{"compound": "VSb2O5", "space_group": "Pnma", "system": "neutral O vacancy, site 4c at 0.16 0.25 0.79, O-rich", "method": "r2SCAN+U", "formation energy [eV]": 3.88}
{"compound": "G-phase MnAl₁₂", "system": "neutral vacancy on the Al sublattice, aluminum-rich environment", "method": "r²SCAN", "formation energy [eV]": 1.32}
{"compound": "VSiO(PO₄)₂", "space_group": "P4/ncc", "system": "neutral vacancy on the Si sublattice, silicon-rich environment", "method": "r2SCAN+U", "formation energy [eV]": 11.85}
{"compound": "La₂RuRh₃Si₄", "space_group": "P4̄m2", "system": "neutral vacancy on the Rh sublattice, Rh-rich chemical potential, lattice site 1c, frac. coords. [0.5, 0.5, 0.5]", "method": "r²SCAN", "formation energy [eV]": 2.65}
{"compound": "Li₂W₂O₇", "space_group": "P1̄", "system": "neutral vacancy on the O sublattice, under O-rich conditions, 2i site with fractional coordinates 0.18, 0.91, 0.57", "method": "r²SCAN", "formation energy [eV]": 5.05}
{"compound": "beta-GaS", "space_group": "P63/mmc", "system": "neutral S vacancy, S-rich", "method": "r2SCAN+rVV10", "formation energy [eV]": 3.22}
{"compound": "Co2B", "space_group": "I4/mcm", "system": "neutral Co vacancy, Co-rich", "method": "r²SCAN", "formation energy [eV]": 1.78}
{"compound": "MnTe2O5", "space_group": "Pbcn", "system": "neutral Mn vacancy, Mn-rich", "method": "r2SCAN+U", "formation energy [eV]": 4.72}
{"compound": "Sr₃InCrO₆", "space_group": "R3̄c", "system": "neutral vacancy on the O sublattice, oxygen-rich environment", "method": "r2SCAN+U", "formation energy [eV]": 5.28}
{"compound": "GaAl₃N₄", "space_group": "Cm", "system": "neutral vacancy on the N sublattice, 2a site (0.44, 0, 0.76), N-rich conditions", "method": "r²SCAN", "formation energy [eV]": 5.19}
{"compound": "h-YInO₃", "system": "neutral vacancy on the In sublattice, indium-rich environment", "method": "r²SCAN", "formation energy [eV]": 8.44}
{"compound": "Bi₁₂SnO₂₀", "space_group": "I23", "system": "neutral vacancy on the Bi sublattice, bismuth-rich environment", "method": "r²SCAN", "formation energy [eV]": 5.32}
{"compound": "MgAs₂", "space_group": "I4₁22", "system": "neutral vacancy on the As sublattice, arsenic-rich environment", "method": "r²SCAN", "formation energy [eV]": 2.18}
{"compound": "CaZn₂As₂", "space_group": "P3̄m1", "system": "neutral vacancy on the Zn sublattice, zinc-rich environment", "method": "r²SCAN", "formation energy [eV]": 1.45}
{"compound": "Ti6GaC4", "space_group": "Cmcm", "system": "neutral Ga vacancy, Ga-rich", "method": "r²SCAN", "formation energy [eV]": 2.52}
{"compound": "layered perovskite Sr₂IrO₄", "system": "neutral vacancy on the Ir sublattice, iridium-rich environment", "method": "r²SCAN", "formation energy [eV]": 1.30}